Calculated properties

[DFT (r2SCAN)] Zn2TeS (Cm): mean distance from the Zn site to its 4 nearest neighbours = 2.496 Å